DFT results

Compound & Case & Functional & Remark & Result \\
\hline
melt-quenched amorphous InGaZnO$_4$ (quench rate 3 K/ps) & In atom (with a share of the trapped electrons; neighbours O at 2.04, 2.18, 2.23, 2.34 and 2.59 Å; nearest metal Zn at 2.65 Å; 2.31 Å from the defect) at an O vacancy (charge 0; the missing O was bonded to 1 In, 1 Ga and 2 Zn; nearest metals Zn at 1.4 Å, Zn at 1.7 Å, In at 2.3 Å, Ga at 2.7 Å and Ga at 3.1 Å) & r²SCAN ΔSCF & not checked against measurements; a learned potential made the glass; includes a lasting rearrangement of the glass & core-level In 3d binding-energy shift (relative to its element's mean in the defect-free film) -0.58 eV \\
reaction Mo((CH3)3CN)2(N(CH3)2)2(g) + 2/3 Si3H8(g) → MoSi2(s) + (CH3)3CNH2(g) + CH3C(CH2)CH3(g) + 2 CH3NCH2(g) + 19/6 H2(g) + 1/2 N2(g) & - & ωB97M(2) with measured sublimation enthalpies and rev-vdW-DF2's formation energy of the solid & the same calculation in ωB97M-V missed its lab check & reaction enthalpy at 298 K -0.59 eV \\